Compound; System; Method; Remark; Energy change on moving the solute from a substitutional site in bulk HfO2 to the most stable segregation site [eV]
nitrogen replacing O at the (-111) twin boundary in monoclinic HfO2; q = -1, 1 solute atom per 1.32 nm²; HSE; "not checked against measurements; no finite-size charge correction; the two grains differ in potential"; -0.17